Crystal  Symmetry  System  Method  Ionization potential [eV]
CoGeTe (010) surface  Pbca  top layer Ge, then Co, from the bulk band edges  r2SCAN  5.0
B6Ba3O16Si2 (121) surface  P-1  top layer O, then O and SiB2O5, from the bulk band edges  HSE06  7.6
AgMoO6P (001) surface  P21/c  top layer Ag (out of AgO2), then a half layer of O, O, 2 O (out of AgO2) and AgMo2OP, from the bulk band edges  HSE06  7.5
3R delafossite CuO2Y (01-15) surface  -  top layer a half layer of Cu, then YO2, from the bulk band edges  r2SCAN  4.5
HK3O8Se2 (001) surface  C2/c  top layer a half layer of K, then K and 2 O, from the bulk band edges  HSE06  6.9
tetragonal MoNiO6Sr2 (001) surface  -  top layer Sr2O2, then NiMoO4, from the bulk band edges  HSE06  5.0
O6P2Pt (101) surface  Pmna  top layer a half layer of O, then O and P, from the bulk band edges  HSE06  8.9
O7P2Pt (010) surface  P21/c  top layer a half layer of Pt, then O, from the bulk band edges  r2SCAN  8.0